crystal & space group & method & remark & formation energy per atom [eV/atom] \\
\hline
Zn3CdSeTe3 & P4/mmm, tetragonal & LDA & doubtful: it includes the strain energy of another functional's geometry & -0.19 \\
ordered Ge0.5Sn0.5O2 & Cmmm, orthorhombic & r2SCAN & - & -1.86 \\
In4CuNi6Pd & Pmm2, orthorhombic & PW91 & doubtful: it includes the strain energy of another functional's geometry & 0.03 \\
Ni3Mg3As4 & P-43m, cubic & MS2 & doubtful: it includes the strain energy of another functional's geometry & -0.26 \\
HfTiV2Si4 & Pm & r2SCAN & doubtful: it includes the strain energy of another functional's geometry & -0.59 \\
AlNiLi2O4 & C2/m, monoclinic & PBEsol & - & -2.10 \\
CdPbSSe & R3m, rhombohedral & PET-OMat-S (machine-learned potential) & - & -0.52 \\
NiTiSi4 & R-3m, rhombohedral & MACE-MPA-0 (machine-learned potential) & - & -0.34 \\
Ta8Ag2O21 & C2/m, monoclinic & LAK & doubtful: it includes the strain energy of another functional's geometry & -2.90 \\
Ga2InAs2Sb & P3m1, trigonal & PBE+D3(BJ) & doubtful: it includes the strain energy of another functional's geometry & -0.13 \\
PtIrSi & F-43m & PBE & - & -0.63 \\
ordered Hf0.75Zr0.25O2 & P1, triclinic & LDA & doubtful: it includes the strain energy of another functional's geometry & -3.94 \\
ordered InSe0.75S0.25 & P3m1, trigonal & LDA & doubtful: it includes the strain energy of another functional's geometry & -0.49 \\
Al2Co & P-3m1 & r2SCAN & doubtful: it includes the strain energy of another functional's geometry & -0.20 \\
Ru2IrAg & C2/m & PBE & doubtful: it includes the strain energy of another functional's geometry & 0.41 \\
Cd2As3I & C2/c, monoclinic & PBE & - & -0.24 \\
Sn3ZrBa4O12 & Im-3m, cubic & SevenNet-0 (machine-learned potential) & - & -2.51 \\
Sn3HfS7Se & Pm, monoclinic & LDA & doubtful: it includes the strain energy of another functional's geometry & -0.74 \\
ZnSnCd2O4 & Pm, monoclinic & r²SCAN+D3(BJ) & - & -1.29 \\
Ga3In2P2As3 & Imm2, orthorhombic & PET-OMAD-S (machine-learned potential) & - & -0.27 \\
AgAuSSe & R3m & PBE & doubtful: it includes the strain energy of another functional's geometry & 0.11 \\
K2Cs2NCl & Pm, monoclinic & PBEsol & doubtful: the cells may differ in a second way, such as a distortion that only some of them made, so their differences needn't come from the stated change & -0.33 \\
TaHfCo4Si4 & Cmmm, orthorhombic & r2SCAN & doubtful: it includes the strain energy of another functional's geometry & -0.57 \\
VReS4 & P-3m1, trigonal & LDA & doubtful: it includes the strain energy of another functional's geometry & -0.86 \\